Simulation summary

DFT-HSE06 gives the (010) SnPb4Se5 surface [#166] (8.6 Å thick film) an electron affinity χ of 3.49 eV.
HSE06+D3(BJ) predicts that the (110) chalcopyrite SnBeAs2 surface (15.8 Å thick film) has an electron affinity χ of 4.32 eV.
r²SCAN+D3(BJ)-ATM gives the (100) surface of BaScO2I [Cmcm] (12.1 Å film) an electron affinity χ of 4.17 eV.
DFT-r2SCAN gives the (110) surface of sinoite (Si2N2O) (9.4 Å thick film) an electron affinity χ of 2.74 eV.
DFT-PBEsol predicts that the (11-20) wurtzite SiGe surface [#186] (slab thickness 3.9 Å, H-passivated) has an electron affinity χ of 2.61 eV.
PBE+D3(BJ) gives the (10-11) surface of Li2SnN2 [P-3m1] (7.5 Å film) an electron affinity χ of 2.20 eV.
optB88-vdW gives a sheet of 1T-HfS2 [P-3m1] (2 layers) an electron affinity χ of 5.39 eV.
HSEsol predicts that a sheet of Sn3GeTeS3Se4 has an electron affinity χ of 5.42 eV.
DFT-PBEsol predicts that the (100) In3Sc2YN6 surface [#12] (9.8 Å thick film) has an electron affinity χ of 4.37 eV.
DFT-PBEsol gives the (001) surface of BiS2 [C2/m] (22.0 Å film) an electron affinity χ of 3.91 eV.
DFT-PBE predicts that the (110) GaK3P2 surface [#15] (7.3 Å thick film) has an electron affinity χ of 2.33 eV.
PBEsol+D3(BJ) gives a sheet of InSbSe3 [R3m] (2 layers) (remark: doubtful) an electron affinity χ of 5.32 eV.
PW91 gives neutral antisite S on the Mo sublattice in a sheet of MoS2 (36-atom simulation cell, biaxially strained in-plane by +1.5%) an electron affinity χ of 5.01 eV.
DFT-PBEsol predicts that the (100) SnSiGe2 surface [#31] (slab thickness 8.2 Å, H-passivated) has an electron affinity χ of 3.47 eV.
DFT-PBE gives a 2D sheet of SnS2 an electron affinity χ of 5.23 eV.
PBE+U predicts that the (010) CoFeLi2O4 surface [#12] (5.6 Å thick film) (remark: doubtful) has an electron affinity χ of 4.48 eV.
DFT-PBEsol gives the (010) TlYBr4 surface [#65] (10.5 Å thick film) an electron affinity χ of 3.58 eV.
DFT-r2SCAN gives the (010) surface of AlGa3N4 [Cm] (4.7 Å film) an electron affinity χ of 3.84 eV.
HSEsol gives the (010) surface of TiSiO4 [Cmmm] (9.5 Å film) an electron affinity χ of 6.53 eV.
HSEsol gives a sheet of Janus SnSSe [P3m1] (2 layers) (remark: doubtful) an electron affinity χ of 4.97 eV.
DFT-PBEsol predicts that the (110) ZnCd2Te3 surface [#36] (8.8 Å thick film) has an electron affinity χ of 3.67 eV.
rev-vdW-DF2 gives the (100) BiLiSeTe surface [#31] (4.4 Å thick film) an electron affinity χ of 3.75 eV.
r²SCAN+rVV10 predicts that a 2D sheet of BiSbSe2Te [#160] (2-layer-thick film) has an electron affinity χ of 4.71 eV.
rVV10 gives a 2D sheet of Bi5Sb3S6Se6 (remark: doubtful) an electron affinity χ of 4.75 eV.
rev-vdW-DF2 gives the (100) ZnCd2S2Se surface [#119] (4.1 Å thick film) an electron affinity χ of 3.80 eV.
DFT-PBEsol gives the (10-10) 4H-SiC surface (slab thickness 8.0 Å, H-passivated) an electron affinity χ of 2.17 eV.
LAK gives a sheet of MoSSe [Pm] (1 layer) (remark: doubtful) an electron affinity χ of 4.40 eV.
HSE06@PBE gives a (110) film of HfSnS4 (about 8 Å thick ({100} on the underlying cubic axes), with Se for the outermost S) an electron affinity χ of 4.97 eV.
TPSS predicts that a 2D sheet of SnSb2Te4 has an electron affinity χ of 4.26 eV.
r²SCAN+rVV10 predicts that a 2D sheet of SnGeSe2 [#11] (2-layer-thick film) has an electron affinity χ of 4.00 eV.
DFT-r2SCAN predicts that the (11-20) AlScO3 surface [#161] (10.1 Å thick film) has an electron affinity χ of 2.49 eV.
DFT-r2SCAN gives the (0001) beta-Sn3N4 surface [#176] (8.7 Å thick film) an electron affinity χ of 5.58 eV.